First-principles data

At the SOGGA level, In substituting for Cd (site 2 of 3) in Cd3Zn3SeTe5 (space group P1) (1 in 6) (remark: doubtful: it includes the strain energy of another functional's geometry) shows a substitution energy of 0.8 eV. At the PET-OMat-S (machine-learned potential) level, a tantalum-for-yttrium substitution in YPt₂Cu intermetallic (space group I4/mmm) (substitution level 1/8) shows a substitution energy of 0.8 eV.